Calculated properties

Task: estimate the GGA-PBEsol result for In randomly substituted for Rh in Rh (space group Fm3̄m, cubic) (2.9 defects per 100 lattice sites).
Answer: root-mean-square displacement of atoms from their ideal lattice positions 0.04 Å and ε₁,max over all cells, relative to the perfect crystal at equal volume, ±2 points 0.1 %

Task: estimate the binary-encounter-Bethe (BEB) theory on G0W0 levels//ωB97X-D3(BJ) result for gaseous CH3CF3 (name: 1,1,1-trifluoroethane) (remark: not checked against measurements).
Answer: electron ionization (EI) cross-section peak energy 108 eV